Computed values

We ran vdW-DF-cx on MoS4V in P-6m2, no. 187 (remark: doubtful: it includes the strain energy of another functional's geometry) and found that its ΔE_f is -1.1 eV/atom.
When zirconium(III) nitride (ZrN) in P63/mmc, no. 194 is calculated with LAK, the density of states within about 0.4 eV of the Fermi energy is 0.287 states/eV per atom.
We ran PBEsol on Ge2NiPdPt2Si2 in Pm, no. 6 (m/n superlattice, m = 2, n = 2) and found that its Ni–neighbour distance averaged over the 10 closest atoms is 2.589 Å and its Pd–neighbour distance averaged over the 10 closest atoms is 2.665 Å.
We ran PET-MAD-S 1.6 (machine-learned potential) on CdMgS2Se2Zn2 in Cmm2, no. 35 (m/n superlattice, m = 1, n = 1) and found that its ΔE_f is -1.0 eV/atom.
We ran PBE on HfGeZr2O8 in P1 (1 + 1 superlattice) and found that its Ge–neighbour distance averaged over the 7 closest atoms is 2.141 Å.
When As2Sc2Se2Zr in Pmmm, no. 47 is calculated with r²SCAN (remark: doubtful: it includes the strain energy of another functional's geometry), the ΔE_f is -1.5 eV/atom.
We ran PBE+D3(BJ) on a two-dimensional (2D) nanosheet of GaInSeTe (bilayer, parallel stacking, Se over Te) (remark: doubtful) and found that its E_vac − E_VBM is 4.6 eV.
When a sheet of InGaS2 (two layers, turned 180°, S over Ga) is calculated with HSE06@PBE (remark: doubtful), the E_vac − E_VBM is 6.2 eV.
We ran LDA on a two-dimensional (2D) nanosheet of Sb2Se2Te (2L, parallel orientation, Se eclipsing Se) (remark: doubtful) and found that its electron affinity χ is 4.3 eV.
When CuInO2 in P3m1 is calculated with LAK, the density of states within about 0.4 eV of the Fermi energy is 0.346 states/eV per atom.
We ran r2SCAN+D3(BJ) on MoNbSe4 in Cm, no. 8 and found that its ΔE_f is -0.9 eV/atom.
We ran r²SCAN on CuLaSn in P63/mmc, no. 194 (remark: doubtful: the average over energy may be far from the value at the Fermi level itself, and can even change the other way) and found that its density of states within about 0.4 eV of the Fermi energy is 0.338 states/eV per atom.
When Co2IrPdSi4 in Pm, no. 6 (m/n superlattice, m = 1, n = 1) is calculated with PBE, the volume is 13 Å³ per atom.
When a two-dimensional (2D) nanosheet of Ga2SeTe (bilayer, parallel stacking, Te over Ga) is calculated with r2SCAN+D3(BJ), the bilayer binding energy is 0.247 J m⁻².
When Mg3S2Se in P-3m1, no. 164 is calculated with PBE, the ΔE_f is -1.4 eV/atom.
When C2Hf2O2SnTi in Pm, no. 6 (m/n superlattice, m = 1, n = 1) is calculated with r²SCAN, the volume is 15 Å³ per atom.
We ran MACE-MPA-0 (machine-learned potential) on Ni2PtRuSi4 in Pm, no. 6 and found that its ΔE_f is -0.6 eV/atom.
When Al2LaO6Sb in P4/mmm, no. 123 (m/n superlattice, m = 2, n = 2) is calculated with r²SCAN, the volume is 11 Å³ per atom.
When CPb2Si in P-4m2, no. 115 is calculated with r²SCAN, the volume is 24 Å³ per atom.
When PdPtTe4 in P2/m, no. 10 is calculated with PBE+D3(BJ), the volume is 24 Å³ per atom.
When AlCdCuMn in P4mm, no. 99 is calculated with r²SCAN, the total magnetic moment per atom is 0.8 μB/atom.
We ran PBE+D3(BJ) on HgS2Zn in P3m1, no. 156 and found that its average electron effective mass is 0.07 m₀.
We ran PBEsol on B2DyIr3 in P6/mmm, no. 191 and found that its ΔE_f is -0.7 eV/atom.
When AgNi2Sn in Pmm2, no. 25 is calculated with PBE, the ΔE_f is 0.1 eV/atom.